Simulation summary

Task: estimate the r²SCAN result for Fe8Ni (C2/m, no. 12).
Answer: ΔHf -0.04 eV atom⁻¹

Q: What does r²SCAN give for Mg2Si5N8 (P2_1, no. 4)?
A: The volume per atom is 11.5 Å³ per atom.

Task: estimate the r²SCAN result for TiMnIr2 (Fm-3m).
Answer: theoretical density 13.97 g cm⁻³, energy relative to competing phases -53 meV/atom, cohesive energy Ec 6.32 eV atom⁻¹ and total density of states (TDOS) at EF 0.12 per eV per atom

Task: estimate the r²SCAN result for Cd2Ru2O7 (Fd-3m, no. 227).
Answer: ΔHf -1.21 eV atom⁻¹

Q: What does r²SCAN give for Ba2CuO2Cl (R-3m, no. 166)?
A: The ΔHf is -2.36 eV atom⁻¹.

Task: estimate the the study of adsorption in HSE06 (starting from r²SCAN+rVV10's structures) result for Cs6K3AlSb4(10-12) (P6_3/mmc, no. 194).
Answer: C adsorption energy (HSE06) 4.77 eV

Q: What does the study of doping limits (r²SCAN, against HSE06's band edges) give for CsLaZnTe3 (Cmcm, no. 63)?
A: The n-type Fermi-level limit below EC is 0.35 eV, the p-type Fermi level limit above Ev is 0.00 eV and the max(n-type doping limit below CBM, p-type doping limit above VBM) is 0.35 eV.

Q: What does r²SCAN+U+rVV10 give for AgCuF3(21-1) (P2_1/c, no. 14)?
A: The specific surface energy is 0.62 J/m^2.

Task: estimate the r²SCAN result for Mg2Rh (I4/mmm, no. 139) (face: (0 0 1)).
Answer: weighted surface energy of the Wulff shape 0.99 J/m^2, Wulff area fraction of the main facet family 44 %, flatness of the Wulff polyhedron 2.38, elongation of the equilibrium crystal shape 1, sphericity of the Wulff shape 0.82 and formation energy of a 5-nanometer particle -0.277 eV atom⁻¹

Task: estimate the r²SCAN+rVV10 result for Ni7PtSi8(1-10) (P-1, no. 2) (no spin).
Answer: work function φ 4.58 eV

Q: What does r²SCAN give for D024 HfPt3 (P6_3/mmc, no. 194)?
A: The ΔHf is -1.15 eV atom⁻¹.
As measured, it has a formation enthalpy of -513 kJ/mol (298 K).

Task: estimate the r²SCAN result for BiNi2InO6(2-1-13) (R3, no. 146).
Answer: specific surface energy 1.06 J/m^2

Q: What does r²SCAN give for Sr2Ni9Zn (Cmmm, no. 65)?
A: The theoretical density is 7.38 g cm⁻³, the energy relative to competing phases is 44 meV/atom, the cohesive energy Ec is 3.93 eV atom⁻¹ and the total density of states (TDOS) at EF is 0.82 per eV per atom.

Task: estimate the r²SCAN+D4 result for ordered Ta0.5Nb0.5S2(101) (Pm, no. 6) (remark: may be polar).
Answer: specific surface energy 0.72 J/m^2

Q: What does the study of adsorption in BEEF-vdW (on RPBE's structures) give for a (100) slab of kingstonite (Rh3S4) (C2/m, no. 12)?
A: The BEEF-vdW ensemble uncertainty in the H adsorption energy is 0.07 eV, the BEEF-vdW ensemble uncertainty in the S adsorption energy is 0.17 eV and the σ_BEEF-vdW(ΔE_ads(H) − ΔE_ads(S)) is 0.20 eV.

Q: What does r²SCAN+rVV10 give for HfTeO5 (C2/c, no. 15)?
A: The volume per atom is 12.4 Å³ per atom.